We ran r2SCAN+rVV10 on SbSiSe4 in R-3m and found that its net magnetization is 0.00 μB per atom.
We ran r2SCAN on WCo2B in Cmcm and found that its G is 169 GPa and its elastic modulus is 434 GPa.
When Ta2RuO7 in C2/c is calculated with r2SCAN+rVV10, the enthalpy of formation is -2.52 eV per atom.
We ran r2SCAN on Zn7Mn2Mg2LiK3P8Te in Cm and found that its largest local moment is 4.02 μ_B, its saturation magnetisation μ_0M_s is 0.00 T and its min(E_non-FM) − EFM is -97 meV per magnetic atom.
We ran r2SCAN on GaLaSr2S5 in Pnma and found that its calculated direct gap Eg^dir is 3.23 eV.
When Re5W3C8 in P-6m2 is calculated with r2SCAN, the net magnetization is 0.00 μB per atom.
We ran r2SCAN on AlGe3N5 in P63/m and found that its net magnetization is 0.00 μB per atom.
When Y2TiAl in Pmma is calculated with r2SCAN, the largest local moment is 0.93 μ_B, the saturation magnetisation μ_0M_s is 0.00 T, the magnitude of the spin polarisation of the Fermi-level density of states is 0.00 % and the min(E_non-FM) − EFM is -22 meV per magnetic atom.
When Mn2Bi2O7 in Fd-3m is calculated with r2SCAN+U, the enthalpy of formation is -1.60 eV per atom.
We ran r2SCAN on a (001)-oriented Sn8Mn16Nb7Ta surface in Pmm2 and found that its surface energy σ is 1.31 J m⁻².
When Ru2CaO5 in Pnma is calculated with r2SCAN, the largest local moment is 0.89 μ_B, the saturation magnetisation μ_0M_s is 0.00 T and the min(E_non-FM) − EFM is -118 meV per magnetic atom.
We ran r2SCAN on GaCo2As in P21 and found that its B0 is 123 GPa.